DFT results

## CaSn3 [Pm-3m], r2SCAN-relaxed structure
HSE06 + Boltzmann transport with a constant relaxation time results
remark: the same calculation in r2SCAN missed its lab check on Hall coefficients for a constant mean free path; the lattice has imaginary phonons at 295 K in one or more functionals
ordinary weak-field Hall coefficient at 295 K (negative if electron-like): 4.53 ×10⁻¹⁰ m³/C

## C dangling bond back-bonded to three Si atoms near the interface of SiO2 on the polar faces of 4H-SiC (model 2), distance from interface 2 1.0 Å, within 4H-SiC, (000-1) C-face in contact with SiO2
DFT (r2SCAN) results
remark: one site in one model; shallow levels aren't counted
stable charge with the Fermi level at the VBM of 4H-SiC: 0.00 e
stable charge with the Fermi level at the CBM of 4H-SiC: -1 e

## bare monoclinic HfO2(-111) substrate, ordered monolayer of the sulfonic acid C10H5F17O3S (R-SO3H → RSO3* + H*, R = 1H,1H,2H,2H-perfluorodecyl, H* on a surface anion), Γ = 2.29 molecules nm⁻², 1/cell
rev-vdW-DF2 results
remark: not checked against measurements
reaction energy per molecule (from the uncoated surface and the gas, negative if favourable): -3.73 eV
reaction energy per area (from the uncoated surface and the gas, negative if favourable): -8.5 eV/nm²

## hydroxylated α-Al2O3(0001), with 15.3 bridging OH per nm², band of the O-H stretch of hydrogen-bonded OH bonded to two Al (one mode per cell) at the reacting site before the step O-MoF5* + H2O → O-MoF4(OH)* + HF (earlier: MoF6 binds at O-H and loses F as HF), 1.4 nm² cell
r2SCAN+rVV10 results
remark: not checked against measurements
infrared intensity (per cell, field normal to the surface): 51 km/mol

## wurtzite Al0.67Sc0.33N(0001) film sandwiched between Si-terminated NiSi2(111) electrodes under short-circuit conditions, 8 cation planes thick, ordered alloy with zigzag chains of the rarer cation, fluorite-type NiSi2 strained to fit the film, abrupt single-domain model, polarized from bottom to top, with one N vacancy in the outermost layer at the bottom interface, one per 83 Å², neutral cell
r2SCAN+rVV10 results
remark: not checked against measurements
distance from the emptied site to the nearest Si (after relaxation): 2.32 Å
distance from the emptied site to the nearest Sc (after relaxation): 1.91 Å
distance from the emptied site to the nearest Ni (after relaxation): 2.95 Å
distance from the emptied site to the nearest N (after relaxation): 2.77 Å
distance from the emptied site to the nearest Al (after relaxation): 1.64 Å

## amorphous InGaZnO4 of low density (4.75 g/cm³), O atom (neighbours Zn at 1.94 Å (which has 4 O), In at 2.03 Å (5 O), In at 2.08 Å (3 O); 3.32 Å from the defect) at interstitial H (charge -1; as H on metal; nearest metals In at 1.7 Å, Zn at 2.8 Å, Ga at 3.6 Å and Ga at 3.8 Å)
DFT (r2SCAN) results
remark: such values missed their lab check; a learned potential made the glass; usually not the lowest form at this charge
quadrupole coupling C_Q of ¹⁷O: 5.04 MHz
field-gradient asymmetry η: 0.35

## amorphous SiO2 with 4.1 OH per nm², reaction C8H11O3Si* + H* → C8H12O3Si at a full inhibitor layer of trimethoxy(phenyl)silane (bound by SiPh(OMe)3 + H* → SiC8H11O2* + CH4O; 2.1 per nm²), 1.45 nm² cell
transition-state theory on rev-vdW-DF2//r2SCAN+rVV10 results
remark: r2SCAN+rVV10 missed its lab check on layers' densities and losses; one patch of a glass that a learned potential made; the reference surface relaxed to a lower form; the slab has a lower form; with estimated vibrations
log10 of the rate constant of the forward reaction in s⁻¹ (250 °C): -2.8

## tetragonal (P42/nmc) HfO2 with Ba on 3.12% of the cation sites and compensating vacancies on 1.56% of the O sites, clamped to the polar phase's (111) plane at -2% biaxial strain, in its own lowest orientation, one quasi-random Hf31BaO63 cell
r2SCAN+rVV10 results
remark: the tetragonal cell is distorted, and is tetragonal only on average
volume per cation site: 33.02 Å³
mean in-plane stress (positive if tensile): -4.7 GPa

## electron-impact fragmentation of In(OAc)2 gas into the positive ion In(OAc)⁺ and the negative ion OAc⁻
B2GP-PLYP-D3(BJ)//ωB97X-D3(BJ) results
remark: not checked against measurements
thermochemical threshold energy at 0 K: 7.71 eV

## Cl-covered Ge(001)-2×1, neutral As atom on Ge's site, 1.28 nm² cell
r2SCAN+rVV10 results
mean length of the As atom's bonds to the host (in the sixth atomic layer): 2.50 Å
mean length of the As atom's bonds to the host (in the ninth atomic layer): 2.50 Å
mean length of the As atom's bonds to the host (in the top atomic layer, without that site's Cl): 2.50 Å

## substitutional B impurity at a lattice site 2.2 Å beneath the (111) surface of Rh, relaxed B position: off-site
BEEF-vdW on rescaled rev-vdW-DF2 geometries results
remark: the same calculation in rev-vdW-DF2 missed its lab check on pure metals
substitution energy (B taken from gaseous BH3 minus 3/2 H2, Rh returned to solid Rh): -0.20 eV
segregation energy (from the like site 4.3 Å deep, negative if this site is favored): -0.54 eV

## hydroxylated β-Ga2O3(010) slab carrying 5.8 bridging and 5.8 terminal OH groups per square nanometer, band of the bend of OH bonded to two Ga (the 3rd highest in wavenumber of 6 such; 2 modes per cell), in-plane cell area of 1.4 nm²
r2SCAN+rVV10 results
remark: not checked against measurements; noisy force constants
infrared intensity (per cell, field normal to the surface): 27 km/mol

## gaseous Si(tBu)F2, name: (tert-butyl)difluorosilicon
ωB97M-V//ωB97X-D3(BJ) results
change in the cation's energy on relaxing from the neutral's geometry: -1.05 eV
change in the anion's energy on relaxing from the neutral's geometry: -0.66 eV

## t-HfO2 (space group P42/nmc) with 6.25% La on cation sites, 1.56% compensating V_O and 1.56% uncompensated V_O, each per O site, zero stress, one Hf30La2O62 special quasirandom structure (SQS)
DFT-LDA results
remark: not checked against measurements; the tetragonal cell is distorted, and is tetragonal only on average
shortest edge of the pseudocubic cell: 5.061 Å
middle edge of the pseudocubic cell: 5.064 Å
longest edge of the pseudocubic cell: 5.091 Å

## amorphous SiOCN with 11% H (modelled as Si40O40N18C10H14), one Cl2 molecule, at one cell's lowest site, centred 2.9 Å from the nearest atom of the undisturbed glass, closest contact Cl to N 2.62 Å
PBE0-D3(BJ) on r2SCAN+rVV10 geometries results
remark: not checked against measurements; the glass is a bond-switching model; for the intact gas, which may also react with the glass
solution energy (from the free gas, negative if bound): -0.73 eV

## reaction MoCp2Cl* → MoCp2* + Cl* on Mo(110)
harmonic transition-state theory on rev-vdW-DF2 results
remark: this method missed its lab check on barriers; the barrier may be far too high, as the path may not begin at the reactant's lowest pose
log10 of the forward rate constant in s⁻¹ (200 °C): 5.9
log10 of the forward rate constant in s⁻¹ (300 °C): 7.3
log10 of the forward rate constant in s⁻¹ (400 °C): 8.3
log10 of the backward rate constant in s⁻¹ (300 °C, per site at unit coverages): 4.9

## dissociative electron capture by gaseous HCO to give CH⁻ and atomic oxygen
CCSD(T)//ωB97X-D3(BJ) results
remark: not checked against measurements
thermochemical threshold energy at 0 K: 6.97 eV

## hydroxylated monoclinic ZrO2(-111), with 4.5 bridging OH per nm², reaction O-H* + Ru(dmpd)2 → O-Ru(dmpd)* + Hdmpd (Ru(dmpd)2 = bis(2,4-dimethylpentadienyl)ruthenium), 1.33 nm² cell
ωB97M-V//r2SCAN+rVV10 results
remark: not checked against measurements
reaction energy (from the separated reactants to the adsorbed products): -0.52 eV
reaction energy (from the separated reactants to the separated products): 0.96 eV
reaction energy (from the separated reactants to the separated products, with the surface annealed): 0.04 eV
desorption energy of the gaseous product: 1.48 eV

## Ti solute at the Σ9 (111)/(-1-15)[1-10] asymmetric tilt GB in fcc Cu, most stable site, solute coverage of 1 atom per 1.00 nm²
DFT (r2SCAN) results
shortest Ti-Cu distance from the solute: 2.55 Å
Bader charge of the Ti solute: 1.40 e
Hirshfeld magnetic moment of the Ti solute: 0.00 μB
Voronoi volume of the Ti solute: 13.2 Å³

## reaction cyclo[C(C(C)(CH2))CHCHC(CO)CHCH]* → cyclo[C(C(C)(CH2))CHCHCCHCH]* + CO* on Ru(10-11)
RPBE//rev-vdW-DF2 results
activation barrier from the adsorbed reactant: 0.65 eV

## HfNCl* → HfN* + Cl* on the Hf/N-terminated HfN(100) surface
rev-vdW-DF2 results
remark: the program warned about an electronic state
Hf-Cl distance in the transition state (breaking bond): 3.82 Å
magnitude of the transition state's imaginary frequency (rigid slab): 22 cm-1
net Bader charge on the adsorbate in the transition state: -1.10 e
zero-point correction to the forward barrier: -0.01 eV

## reaction Ti(N(CH3)2)3(Cp)* → Ti(N(CH3)2)2(Cp)* + N(CH3)2* on Si-terminated C49-TiSi2(021) (axes a < c < b)
RPBE//rev-vdW-DF2 results
remark: the reactant is unbound in this method, so this means little
activation barrier from the adsorbed reactant: 1.34 eV

## the gas-phase dissociation GeMe3(vinyl)⁺ → GeMe2(vinyl) + CH3⁺
ωB97M-V//ωB97X-D3(BJ) results
remark: not checked against measurements
dissociation energy at 0 K: 4.19 eV

## amorphous oxide with a metal composition of In:Ga:Zn = 3:1:2, Zn atom (neighbours O at 1.98, 2.00, 2.09 and 2.33 Å; H at 1.67 Å; nearest metal Ga at 2.99 Å; 1.67 Å from the defect) at an O vacancy holding one H (charge -1; as H on metal; the missing O was bonded to 2 In, 1 Ga and 1 Zn; nearest metals Ga at 1.9 Å, Zn at 1.9 Å, In at 2.1 Å, In at 2.3 Å and In at 3.7 Å)
DFT (r2SCAN) results
remark: such values missed their lab check; a learned potential made the glass; metals trap two of the electrons, and in HSE06 such forms are almost never as stable as charge +1
quadrupole coupling C_Q of ⁶⁷Zn: 20.1 MHz
field-gradient asymmetry η: 0.61

## gas-phase reaction Sr(NH2)2 → Sr(NH2) + NH2
a collision-limit estimate on ωB97M(2)//PBE0-D3(BJ) results
remark: not checked against measurements
log10 of an upper bound on the high-pressure rate constant in s⁻¹ (200 °C): -16.0
log10 of an upper bound on the high-pressure rate constant in s⁻¹ (300 °C): -10.3
log10 of an upper bound on the high-pressure rate constant in s⁻¹ (400 °C): -6.3

## Zn–Ta pair (neutral atoms, isolated), lowest potential curve found, separated-atom asymptote set to zero
scalar-relativistic Hartree-Fock results
remark: not checked against measurements
interaction energy (0.8 Å apart): 429.9 eV
interaction energy (0.9 Å apart): 257.1 eV

## otherwise H-covered Si(001)-2×1, reaction Cl* + H* → HCl(g) (recombinative desorption) with one atom from each of two neighbouring top atoms that aren't dimerised (GeH-Cl and GeH-H), 2.36 nm² cell
RPBE//r2SCAN+rVV10 results
remark: r2SCAN+rVV10 missed its lab check on barriers; a higher saddle may lie on the way; a lower path may exist; the surface rearranged as it relaxed
activation barrier: 1.59 eV
reverse barrier (from the adsorbed products): 1.53 eV

## gaseous SnCl(NMe3), name: chloro(trimethylamine)tin
ωB97M-V//ωB97X-D3(BJ) results
remark: not checked against measurements
adiabatic electron affinity (the anion is in loosely held pieces): 0.62 eV

## amorphous oxide with a metal composition of In:Ga:Zn = 1:2:1, Zn atom (bonded to 3 O; to 4 O without the defect; 1.56 Å from the defect) at an O vacancy (charge 0; the missing O was bonded to 1 Ga and 3 Zn; nearest metals Zn at 1.5 Å, Zn at 1.6 Å, Zn at 1.6 Å, Ga at 2.7 Å and In at 3.5 Å)
LAK on r2SCAN geometries results
remark: such values missed their lab check; a learned potential made the glass
quadrupole coupling C_Q of ⁶⁷Zn: 24.2 MHz

## gas-phase dissociative ionization e⁻ + Al(OMe) → Al⁺ + OCH3 + 2 e⁻
CCSD(T)//ωB97X-D3(BJ) results
remark: not checked against measurements
thermochemical threshold energy at 0 K: 11.06 eV

## 4H-SiC, nearest-neighbor V_Si–P_C pair, h site of Si, k site of C, net magnetization 0 μB in the -1 charge state and 1 μB in the -2 charge state, -2 charge state in a metastable structure
DFT (r2SCAN) results
remark: the same atoms are lower as another defect; such values missed their lab check
relaxation energy (charge -1, from the geometry of charge -2): 0.42 eV
Huang Rhys factor (charge -1, from the geometry of charge -2): 12
effective phonon energy (charge -1, along the -1/-2 configuration coordinate): 30 meV
relaxation energy (charge -2, from the geometry of charge -1): 0.47 eV
Huang Rhys factor (charge -2, from the geometry of charge -1): 12
effective phonon energy (charge -2, along the -1/-2 configuration coordinate): 34 meV

## Hf0.5Zr0.5O2:Sn (Pca2₁, Sn on 12.5% of cation sites), zero external stress, one special quasi-random Hf14Zr14Sn4O64 cell, domain-wall-free switching with interchange of the spacer and polar layers
r2SCAN+rVV10 results
mean travel of the anions relative to the cations: 0.536 Å
effective charge of an anion over its travel: -1.93 e